First-principles data

Crystal & Symmetry & System & Method & Remark & Substitution energy E_sub [eV] \\
\hline
1T-NbS2 & P-3m1 & Li replacing Nb, site fraction 1/9 & r²SCAN+D3(BJ) & - & 1.3 \\
HfSn3S2Se6 & Pm & Te replacing S (next to 3 Sn), site fraction 1/8 & SOGGA & doubtful: it includes the strain energy of another functional's geometry & 0.6 \\
Ba4SbSe2Br & I4/mmm & P replacing Se, site fraction 1/8 & DFT-HSE06 & doubtful: it includes the strain energy of another functional's geometry & 3.3 \\
YRh2NiB & P2/m & Ag replacing Ni, site fraction 1/6 & PET-OMat-S (machine-learned potential) & - & 0.9 \\
Zr2InAl & P4/mmm & Si substituting for Al, 1 in 8 & PET-MAD-S 1.6 (machine-learned potential) & - & -0.2 \\
fergusonite LaNbO4 & - & Pb replacing Nb, site fraction 1/4 & DFT-r2SCAN & doubtful: it includes the strain energy of another functional's geometry & 9.6 \\
HfCuAl5 & P4/mmm & Zn replacing Cu, site fraction 1/4 & vdW-DF2 & doubtful: it includes the strain energy of another functional's geometry & 1.0 \\
Pb4Sn2S3Se3 & P1 & Bi replacing Sn (next to 2 S and 4 Se), site fraction 1/4 & PET-OMAD-S (machine-learned potential) & - & 0.4 \\